Compound	Symmetry	Functional	Width of the photon-energy range with hyperbolic dispersion [eV]	Average interband ε₂ between 800 and 2500 nm
orthorhombic La2Pd	Pnma, #62	r2SCAN meta-GGA	0.00	40
hexagonal ScZnGa	P63/mmc, #194	r2SCAN meta-GGA	0.00	25
trigonal Pt2BiTe	P-3m1, #164	r2SCAN+rVV10	0.00	35
orthorhombic Sc6PdZn5	Cmmm, #65	r2SCAN meta-GGA	0.00	21